Calculated properties

compound  case  theory  remark  most stable defect charge state with the Fermi energy at the top of the silicon valence band [e]  equilibrium defect charge for the Fermi level at EC of Si [e]
near-interface V_O plus F for SiO₂ on Si(001) (interface model 3)  0.3 Å on the silicon side of interface no. 1  hybrid DFT (HSE06)  one site in one model; shallow levels aren't counted  1  -1
a regular Si-Si bond with added F near the interface of Si4O5N2 on Si(001)  0.1 Å into the amorphous Si4O5N2 from interface 2  hybrid DFT (HSE06)  one site in one model; shallow levels aren't counted; the defect moves or rebonds away from this site; includes a wider rearrangement of the stack; its depth differs with its charge  1  -1